First-principles data

PbSe2Sn in P21/c, No. 14, temperature: 300 | derived from AMSET without the carriers' screening of phonons (r2SCAN's bands fitted to HSE06's, with spin-orbit coupling), and from the phonons' Boltzmann equation (r2SCAN+rVV10) | peak n-type ZT at 600 K with the lattice thermal conductivity scaled from 300 K: 0.96
Ag2Al2STe3 in C2, No. 5 | derived from AMSET without the carriers' screening of phonons (r2SCAN's bands fitted to HSE06's, with spin-orbit coupling), and from the phonons' Boltzmann equation (r2SCAN+rVV10) | peak n-type ZT at 600 K with the lattice thermal conductivity scaled from 300 K: 0.56